Computed values

A K-on-Ba substitution in AuPdBaGe₂ in Cmme (1 of 6 replaced) was studied in DFT-PBEsol, where its density of states within about 0.4 eV of the Fermi energy equals 0.500 states/eV per atom.

Within BLYP, ordered Cd₀.₇₅Mg₀.₂₅S in Cm is found to have an average electron effective mass of 0.17 m_e.

The (110) surface of SrSbS2I in P21/m (12.6 Å film) was studied in SOGGA (remark: doubtful: it includes the strain energy of another functional's geometry), where its surface energy per unit area equals 0.2 J/m².

Zn₂MgS₃ in Cmc2₁ was studied in MS1, where its mean atomic volume equals 21 Å3/atom.

Within DFT (LDA), a neutral vacant Sb site (next to 3 Sn) in SnGaBaSb₃ in P2₁/m (pure-element reservoirs, 24-atom supercell) (remark: doubtful: it includes the strain energy of another functional's geometry) is found to have a formation energy of 1.5 eV.

The (10-10) surface of Cs2ScCoBr6 in P-3m1 (13.1 Å film) was studied in hybrid DFT (HSE06), where its net magnetization equals 0.2 μ_B/atom.

Ni₂Fe₃Mn in P4mm was studied in hybrid DFT (HSE06) (remark: doubtful: it includes the strain energy of another functional's geometry), where its E_f equals -0.1 eV atom⁻¹.

AgRh₂Hf in P4/mmm was studied in DFT-PBEsol, where its density of states within about 0.4 eV of the Fermi energy equals 0.824 states/eV per atom.